Simulation summary

Calculations on the Ir_Ti defect in rhombohedral ordered PbZr₀.₅Ti₀.₅O₃ [R3m] with r2SCAN yield a distance from the Ir atom to its nearest neighbour, O (charge +1) of 1.90 Å, a displacement of the Ir atom from the lattice site (charge +1) of 0.06 Å, a distance from the Ir atom to its nearest neighbour, O (charge 0) of 1.99 Å, a displacement of the Ir atom from the lattice site (charge 0) of 0.11 Å, a distance from the Ir atom to its nearest neighbour, O (charge -1) of 2.04 Å and a displacement of the Ir atom from the lattice site (charge -1) of 0.11 Å.